Simulation summary

* CO2(ads) → CO(ads) + O(ads) on the Ru(10-11) surface: optB88-vdW//rev-vdW-DF2 (remark: the same calculation in rev-vdW-DF2 missed its lab check) E_TS − E_IS, with the adsorbed reactant as initial state 0.19 eV, E_TS relative to the gas-phase reactant -0.60 eV